the gas-phase dissociative ionization e⁻ + SiMe2F(NHSiMe3) → SiMe2(NHSiMe3) + F⁺ + 2 e⁻ by r2SCAN-D4//ωB97X-D3(BJ) (remark: not checked against measurements) -> reaction threshold energy from thermochemistry at 0 K 24.30 eV
the gas-phase dissociative ionization e⁻ + RhCp(thf) → RhCp + THF⁺ + 2 e⁻, thf: tetrahydrofuran by ωB97M-V//ωB97X-D3(BJ) (remark: not checked against measurements) -> reaction threshold energy from thermochemistry at 0 K 9.98 eV
gas-phase dissociative ionization e⁻ + AlMe(NMe3) → Al(NMe3)⁺ + CH3 + 2 e⁻ by B2GP-PLYP-D3(BJ)//ωB97X-D3(BJ) (remark: not checked against measurements) -> reaction threshold energy from thermochemistry at 0 K 7.42 eV
the gas-phase ion-pair formation e⁻ + TMDSO → CH3SiHOSiH(CH3)2⁺ (rearranged) + CH3⁻ + e⁻, parent molecule: 1,1,3,3-tetramethyldisiloxane by ωB97M-V//ωB97X-D3(BJ) (remark: not checked against measurements) -> reaction threshold energy from thermochemistry at 0 K 10.02 eV
SiClBrI⁻ formation by electron attachment to gas-phase SiClBr2I with loss of a neutral bromine atom by r2SCAN-D4//ωB97X-D3(BJ) (remark: not checked against measurements) -> reaction threshold energy from thermochemistry at 0 K 0.73 eV
gas-phase ion-pair formation e⁻ + SiF3(SMe) → SiF3⁻ + SMe⁺ + e⁻ by r2SCAN-D4//ωB97X-D3(BJ) (remark: not checked against measurements) -> reaction threshold energy from thermochemistry at 0 K 10.73 eV
the gas-phase dissociative electron attachment e⁻ + PH2(OSiMe3) → PH(OSiMe3)⁻ + H by ωB97M-V//ωB97X-D3(BJ) (remark: not checked against measurements) -> reaction threshold energy from thermochemistry at 0 K 2.35 eV
gas-phase ion-pair formation e⁻ + BEtCl → BEt⁺ (rearranged) + Cl⁻ + e⁻ by r2SCAN-D4//ωB97X-D3(BJ) (remark: not checked against measurements) -> reaction threshold energy from thermochemistry at 0 K 8.99 eV
gas-phase dissociative ionization e⁻ + ZnEt2(NHMe2) → ZnEt2⁺ + HNMe2 + 2 e⁻ by ωB97M-V//ωB97X-D3(BJ) (remark: not checked against measurements) -> reaction threshold energy from thermochemistry at 0 K 8.64 eV
OH⁻ formation from MoF2(OH) by gas-phase DEA with loss of neutral MoF2 by r2SCAN-D4//ωB97X-D3(BJ) (remark: not checked against measurements) -> reaction threshold energy from thermochemistry at 0 K 2.79 eV
F atom elimination from gaseous CHF=CF upon electron capture to leave the C2HF⁻ anion, parent molecule: 1,2-difluorovinyl radical by r2SCAN-D4//ωB97X-D3(BJ) (remark: not checked against measurements) -> reaction threshold energy from thermochemistry at 0 K 2.72 eV
gas-phase dissociative electron attachment e⁻ + Mn(MeCp)(CO)2 → Mn(MeCp)(CO)⁻ + CO by r2SCAN-D4//ωB97X-D3(BJ) (remark: not checked against measurements; a ground state's spin is unsure) -> reaction threshold energy from thermochemistry at 0 K 0.87 eV
gas-phase dissociative ionization e⁻ + InMe2(OSiMe3) → InMe2 + OSiMe3⁺ (rearranged) + 2 e⁻ by r2SCAN-D4//ωB97X-D3(BJ) (remark: not checked against measurements) -> reaction threshold energy from thermochemistry at 0 K 10.13 eV
the gas-phase dissociative electron attachment e⁻ + SnMe3(GeH3) → SnMe3 + GeH3⁻ by PBE0-D3(BJ)//ωB97X-D3(BJ) (remark: not checked against measurements) -> reaction threshold energy from thermochemistry at 0 K 1.19 eV
Co(C2H4)⁻ + C2H4⁺ ion-pair channel of gas-phase Co(C2H4)2 under electron impact by B2GP-PLYP-D3(BJ)//ωB97X-D3(BJ) (remark: not checked against measurements; a ground state's spin is unsure) -> reaction threshold energy from thermochemistry at 0 K 11.40 eV
the gas-phase dissociative electron attachment e⁻ + ScCl2Br → ScClBr⁻ + Cl by CCSD(T)//ωB97X-D3(BJ) (remark: not checked against measurements; spin-contaminated) -> reaction threshold energy from thermochemistry at 0 K 3.63 eV
gas-phase dissociative electron attachment e⁻ + Ru(MeCp)H → Ru(MeCp) + H⁻ by B2GP-PLYP-D3(BJ)//ωB97X-D3(BJ) (remark: not checked against measurements) -> reaction threshold energy from thermochemistry at 0 K 2.70 eV
electron-induced dipolar dissociation of gaseous PH2(NCO) into PH2⁺ and NCO⁻ by PBE0-D3(BJ)//ωB97X-D3(BJ) (remark: not checked against measurements) -> reaction threshold energy from thermochemistry at 0 K 10.13 eV
gas-phase dissociative electron attachment e⁻ + HfCp2Br → HfCpBr⁻ + Cp by B2GP-PLYP-D3(BJ)//ωB97X-D3(BJ) (remark: not checked against measurements) -> reaction threshold energy from thermochemistry at 0 K 4.04 eV
gas-phase EI fragmentation pathway SiBrI3 + e⁻ → SiI3 + Br⁺ + 2e⁻ by CCSD(T)//ωB97X-D3(BJ) (remark: not checked against measurements) -> reaction threshold energy from thermochemistry at 0 K 15.20 eV
the gas-phase ion-pair formation e⁻ + HfCpCl → HfCp⁺ + Cl⁻ + e⁻ by CCSD(T)//ωB97X-D3(BJ) (remark: not checked against measurements; a ground state's spin is unsure) -> reaction threshold energy from thermochemistry at 0 K 7.96 eV
gas-phase ion-pair formation e⁻ + TaCl4(StBu) → TaCl3(StBu)⁺ + Cl⁻ + e⁻ by PBE0-D3(BJ)//ωB97X-D3(BJ) (remark: not checked against measurements) -> reaction threshold energy from thermochemistry at 0 K 6.61 eV
gas-phase dissociative ionization e⁻ + ZnMe2(PH3) → ZnMe2 + PH3⁺ + 2 e⁻ by B2GP-PLYP-D3(BJ)//ωB97X-D3(BJ) (remark: not checked against measurements) -> reaction threshold energy from thermochemistry at 0 K 9.75 eV
gas-phase ion-pair formation e⁻ + WF5(OSiMe3) → WF5⁻ + OSiMe3⁺ (rearranged) + e⁻ by PBE0-D3(BJ)//ωB97X-D3(BJ) (remark: not checked against measurements) -> reaction threshold energy from thermochemistry at 0 K 8.43 eV
gas-phase ion-pair formation e⁻ + RhCp(CO)(PF3) → RhCp(CO)⁺ + PF3⁻ + e⁻ by ωB97M-V//ωB97X-D3(BJ) (remark: not checked against measurements) -> reaction threshold energy from thermochemistry at 0 K 9.38 eV
NH2⁻ formation from RhCl2(NH2) by gas-phase DEA with loss of neutral RhCl2 by CCSD(T)//ωB97X-D3(BJ) (remark: not checked against measurements; some of this molecule's thresholds have a large triples correction; a ground state's spin is unsure) -> reaction threshold energy from thermochemistry at 0 K 1.60 eV
gas-phase dissociative ionization e⁻ + CH2CHO → CH2=C=O + H⁺ + 2 e⁻, parent molecule: vinoxy radical by PBE0-D3(BJ)//ωB97X-D3(BJ) (remark: not checked against measurements) -> reaction threshold energy from thermochemistry at 0 K 15.18 eV
gas-phase dissociative electron attachment e⁻ + Mg(NH2)(NEt2) → Mg(NEt2)⁻ + NH2 by r2SCAN-D4//ωB97X-D3(BJ) (remark: not checked against measurements) -> reaction threshold energy from thermochemistry at 0 K 2.45 eV
gas-phase ion-pair formation e⁻ + MoCp(CO)(NO) → MoCp(NO)⁻ + CO⁺ + e⁻ by B2GP-PLYP-D3(BJ)//ωB97X-D3(BJ) (remark: not checked against measurements; the double hybrid and the other functionals disagree; spin-contaminated) -> reaction threshold energy from thermochemistry at 0 K 15.74 eV
the gas-phase dissociative electron attachment e⁻ + SnMe2I2 → SnMeI2⁻ + CH3 by r2SCAN-D4//ωB97X-D3(BJ) (remark: not checked against measurements) -> reaction threshold energy from thermochemistry at 0 K -0.63 eV
electron-attachment-induced cleavage of vapor-phase WOCl4 into neutral WOCl3 and the atomic chlorine anion by B2GP-PLYP-D3(BJ)//ωB97X-D3(BJ) (remark: not checked against measurements) -> reaction threshold energy from thermochemistry at 0 K -0.48 eV
gas-phase dissociative ionization e⁻ + GeMe3(NCO) → GeMe2(NCO)⁺ + CH3 + 2 e⁻ by ωB97M-V//ωB97X-D3(BJ) (remark: not checked against measurements) -> reaction threshold energy from thermochemistry at 0 K 10.21 eV